compound; symmetry; system; theory; maximum site-projected spin moment [μ_B]
VF2Cl2; P2/c, No. 13; under an applied pressure of 4.5 GPa; r2SCAN+rVV10; 0.906